compound  symmetry  case  functional  remark  result
monoclinic YIn2AlN4  Pm  -  LAK  -  mean electron effective mass 0.19 m_e
LuPd2  I4/mmm  on the lattice of LuAg2  WC  doubtful  mean Fermi velocity 4.141 10⁵ m/s